Compound	Space group	Case	Theory	Remark	Result
Ru$_{5}$Rh	C2/m, No. 12	-2.4% (001) biaxial strain	r2SCAN	-	first-shell Rh bond distance (max.) 2.733 Å; lattice strain Δd/d$_{0}$ of the (001) planes 1.872 %
MgRh$_{4}$Al$_{3}$	Cmmm, No. 65	+1.5% (001) biaxial strain	r2SCAN	-	first-shell Rh bond distance (max.) 3.155 Å; lattice strain Δd/d$_{0}$ of the (001) planes -0.935 %
Rh$_{5}$Cu$_{2}$	Immm, No. 71	-	r2SCAN	-	first-shell Rh bond distance (max.) 2.685 Å
RhSn2	Cmce	+2% uniaxial strain along [100]	r2SCAN	-	first-shell Rh bond distance (max.) 2.955 Å; mean transverse strain ε$_{trans}$ -0.504 %
Rh$_{2}$Co	C2/m, No. 12	under uniaxial strain of +0.75% in the [010] direction	PBEsol	-	first-shell Rh bond distance (max.) 2.693 Å; mean transverse strain ε$_{trans}$ -0.211 %
HfTiRh$_{6}$In$_{4}$	Amm2, No. 38	-1% (001) biaxial strain	r2SCAN	-	first-shell Rh bond distance (max.) 3.386 Å; lattice strain Δd/d$_{0}$ of the (001) planes 1.114 %
VRh	Cmmm, No. 65	-1% (001) biaxial strain	r2SCAN	-	first-shell Rh bond distance (max.) 2.875 Å; lattice strain Δd/d$_{0}$ of the (001) planes 0.795 %
Rh$_{2}$Pt$_{4}$In$_{7}$Sn	Pm, No. 6	under uniaxial strain of +0.8% in the [100] direction	r2SCAN	-	first-shell Rh bond distance (max.) 2.777 Å; mean transverse strain ε$_{trans}$ -0.335 %
BaSrRhH$_{5}$	Imm2, No. 44	under uniaxial strain of -2.4% in the [100] direction	HSE06	-	first-shell Rh bond distance (max.) 1.814 Å; mean transverse strain ε$_{trans}$ 0.647 %
Co$_{4}$RhNiAl$_{6}$	Imm2, No. 44	under uniaxial strain of +0.5% in the [001] direction	PBEsol	-	first-shell Rh bond distance (max.) 2.876 Å; mean transverse strain ε$_{trans}$ -0.141 %
RhSn	Pnma, No. 62	-1.2% (100) biaxial strain	r2SCAN	-	first-shell Rh bond distance (max.) 2.988 Å; lattice strain Δd/d$_{0}$ of the (100) planes 1.196 %
Rh3Pt4	Immm	-2.4% uniaxial strain along [001]	r2SCAN	-	first-shell Rh bond distance (max.) 2.761 Å; mean transverse strain ε$_{trans}$ 0.771 %
Mo$_{2}$RhNi	Pmmn, No. 59	+1.5% (001) biaxial strain	r2SCAN	-	first-shell Rh bond distance (max.) 2.793 Å; lattice strain Δd/d$_{0}$ of the (001) planes -1.171 %
RhLiZnGa	Pm, No. 6	-	r2SCAN	doubtful: the cell may not be fully relaxed	first-shell Rh bond distance (max.) 3.269 Å
Rh$_{3}$NiAl$_{6}$	Amm2, No. 38	P = 12 GPa	r2SCAN	-	first-shell Rh bond distance (max.) 3.021 Å; relative volume variation -5.856 %